First-principles data

| formula | symmetry | case | theory | B0 [GPa] |
|---|---|---|---|---|
| BaMgAu intermetallic | P4/nmm | - | DFT (PBEsol) | 26 |
| Ba₂SrZn₃O₆ (barium strontium zinc oxide) | C2 | - | rigid-ion Morse (force field) | 77 |
| Hf₂MoAg intermetallic | Fm-3m | - | PET-OMAD-S (machine-learned potential) | 150 |
| As₃F₄O₄Sb | P1 | - | SevenNet-l3i5+D3(BJ) (machine-learned potential) | 13 |
| Al₃As₂In₃Sb₄ | P3m1 | - | PET-MAD-S 1.6 (machine-learned potential) | 51 |
| BeZnTe₂ (beryllium zinc telluride) | Pmc2₁ | - | PET-MAD-S 1.6 (machine-learned potential) | 50 |
| Sc₂InN₃ (scandium indium nitride) | Immm | - | r2SCAN meta-GGA | 202 |
| Au2Al2Se3S | Pm | - | rVV10 | 26 |
| Ca₂MgNSb | P4/mmm | - | DFT (PBEsol) | 67 |
| HfNiTi₂Si₄ (hafnium nickel titanium silicide) | Pm | - | DFT (PBEsol) | 134 |
| RaTe₃ (radium telluride) | P-42₁m | - | DFT (PBEsol) | 32 |
| Ta₃Ti₂W intermetallic | Cmmm | - | HSE06 hybrid DFT | 181 |
| MgAgGaTe₃ (magnesium silver gallium telluride) | Cm | - | PET-MAD-S 1.6 (machine-learned potential) | 41 |
| Mo₂TiSe₆ (molybdenum titanium selenide) | C2/m | - | rVV10 | 42 |
| CdGeNa₂SSe₃ | Cm | - | r2SCAN meta-GGA | 28 |
| VMo intermetallic | P4/nmm | SL with (m, n) = (2, 2) | PET-OMAD-S (machine-learned potential) | 213 |
| MoW2Co | Ama2 | - | DFT (PBEsol) | 291 |
| Br₃ClGe₂Y₄ | Cm | - | rVV10 | 30 |
| MgGaAlSe2Te2 | P1 | - | SevenNet-0 (machine-learned potential) | 27 |
| RbIrTe₂ (rubidium iridium telluride) | P6₃/mmc | - | MACE-MPA-0+D3(BJ) (machine-learned potential) | 51 |
| HfTiNb₈ intermetallic | Cmmm | - | DFT (PBEsol) | 164 |
| Br₂H₅N | Imm2 | - | PET-MAD-S 1.6+D3(BJ) (machine-learned potential) | 13 |
| Ba₂YZrO₆ (barium yttrium zirconium oxide) | C2/m | - | HSE06 hybrid DFT | 121 |
| PtSbSe | Pmn2₁ | - | PET-MAD-S 1.6 (machine-learned potential) | 93 |
| MgBe2HgTe4 | P-42m | - | MACE-MPA-0 (machine-learned potential) | 49 |
| Mn₄Rh₄Bi₃Sb (manganese rhodium bismuth antimonide) | P-43m | - | DFT (PBEsol) | 115 |
| VRuSb | F-43m | on the lattice of VFeSb | PET-OMat-S (machine-learned potential) | 274 |
| Pb₂S₄Si | Ama2 | - | PET-OMAD-S (machine-learned potential) | 35 |
| AsRb₂SbZn₂ | P-6m2 | - | GAM | 22 |
| Ti₃Pd₂ intermetallic | I4/mmm | - | PET-MAD-S 1.6 (machine-learned potential) | 126 |
| Ca₂NiPtGa intermetallic | Imm2 | - | HSE06 hybrid DFT | 68 |
| GaAlBP3 | P3m1 | - | DFT (PBEsol) | 99 |